Task: estimate the PBEsol+D3(BJ) result for Ga5InTeSeS4 [Cm] (remark: doubtful: it includes the strain energy of another functional's geometry).
Answer: ΔE_mix vs. Cm InGa5TeSe5 and Cm InGa5TeS5 -2.328 meV atom⁻¹

Q: What does PBEsol+D3(BJ) give for Ga5InTeSe2S3 [Cm] (remark: doubtful: it includes the strain energy of another functional's geometry)?
A: The ΔE_mix vs. Cm InGa5TeSe5 and Cm InGa5TeS5 is 3.626 meV atom⁻¹.